DFT results

## KNa2CrO4 (I-42m), (100) surface, 14.4 Å film
HSE06 results
conduction band minimum below the vacuum level: 3.32 eV